At the DFT (PBEsol) level, Ga₂BiLaO₆ (space group P4/mmm, #123) shows an E_f of -2.00 eV per atom.
According to SCAN, ZnGaAlO4 (space group R3m) has a computed minimum direct band gap of 2.407 eV.
According to WC, a sheet of GeS (+2.4% biaxial strain in its plane) has a computed band gap of 1.54 eV.
According to PBE0, Pb7SnS4Se4 (space group Cmmm) (-1% biaxial strain in the (100) plane) has a computed band gap of 0.00 eV.
At the GFN1-xTB (tight binding) level, AlGaIn₂N₄ (space group I4̄, #82) shows a cell volume per atom of 14.7 Å³ per atom.
At the DFT (PBEsol) level, NaNiSe2 (space group C2/c) shows an electronic DOS in a window of about ±0.2 eV centered on the Fermi energy of 0.667 states/eV per atom.
According to MACE-MPA-0 (machine-learned potential), HfGeSi2O8 (space group I-4m2) (-3% biaxial strain in the (001) plane) has a cell volume per atom of 9.9 Å³ per atom.
At the DFT (PBE) level, KScNb2O6 (space group P4/mmm) (at 5 GPa) shows a cell volume per atom of 12.5 Å³ per atom.
According to DFT (PBEsol), Hf₃GeO₈ (space group P4̄m2, #115) (lattice fixed to that of Hf₃SnO₈) has a mean nearest-neighbor separation of 2.017 Å and an average Ge-site bond length (4 nearest neighbors) of 1.987 Å.
At the HSE03 level, GaInY₃N₅ (space group R3m, #160) shows a computed band gap of 2.09 eV.
According to DFT (PBEsol), InBAsSb (space group Pmm2, #25) (P = 4.5 GPa) has an electronic DOS in a window of about ±0.2 eV centered on the Fermi energy of 0.327 states/eV per atom and a ⟨v_F⟩ of 7.667 10⁵ m/s.
According to DFT (PBE), Sn₂CdMg₂S₅ (space group I4/mmm, #139) (remark: without LO-TO splitting) has a highest phonon wavenumber at q = 0 (without LO–TO splitting) of 293 cm^-1.
According to DFT (PBEsol), paraelectric lithium niobate (P = 4 GPa) has an electron effective mass of 0.59 m₀.
According to HSE06@PBE, matlockite-type BaFCl (space group P4/nmm) (on the lattice of BaFBr) has a computed band gap of 6.91 eV.
At the DFT (PBEsol) level, In2S3 (space group Cc) shows a mass per unit volume of 4.251 g/cm3, a mean nearest-neighbor separation of 2.458 Å, a unit cell dimension a of 11.97 Å, a b of 6.936 Å, a unit-cell edge length c of 7.350 Å and a conventional unit-cell parameter β of 123.5 °. As measured, In2S3 (I41/amd) has a density of 4.63 g/cm³.
According to revPBE, HfSiN2O (space group Cc) (remark: doubtful) has a hole effective mass (harmonic mean over directions) of 1.909 m₀.